We ran HSE06 on r2SCAN geometries on an In atom (neighbours O at 2.11, 2.11, 2.12 and 2.13 Å; H at 1.89 Å; nearest metal Zn at 3.09 Å; 1.89 Å from the defect) at an O vacancy holding one H (charge 0; as H on metal; the missing O was bonded to 2 In and 1 Ga; nearest metals Ga at 1.7 Å, In at 1.9 Å, Ga at 3.3 Å, In at 3.4 Å and Zn at 3.7 Å) in low-density non-crystalline InGaZnO4 (mass density 4.75 g/cm³) (remark: not checked against measurements; a learned potential made the glass; this method's Ga and In couplings were 30 to 70% too small in two measured radicals; the isotropic part lacks core polarization; this form is never the stable one in HSE06) and found that its isotropic ¹¹⁵In hyperfine coupling is 100 MHz, its principal ¹¹⁵In hyperfine value (smallest in size) is 96.0 MHz, its principal ¹¹⁵In hyperfine value (middle in size) is 96.0 MHz and its principal ¹¹⁵In hyperfine value (largest in size) is 109 MHz.